C5H4MnN2O5 in P21 by r2SCAN+rVV10 => elastic stiffness constant C$_{44}$ 10.0 GPa, elastic stiffness constant C$_{55}$ 19.5 GPa, elastic stiffness constant C$_{66}$ 11.4 GPa, elastic stiffness constant C$_{15}$ -11.7 GPa, elastic stiffness constant C$_{25}$ -6.8 GPa, elastic stiffness constant C$_{35}$ -6.1 GPa